Calculated properties

Calculations on Mg2Zn4Se5Te [Cm] (+2% biaxial strain in the (100) plane, other dimensions held) with GW (G0W0 from r2SCAN) yield a computed bandgap of 2.36 eV.
Calculations on ordered Mg0.5Zn0.5O [C2/m] (-3% (001) biaxial strain) with DFT-r2SCAN yield an average electron effective mass of 0.31 m_0.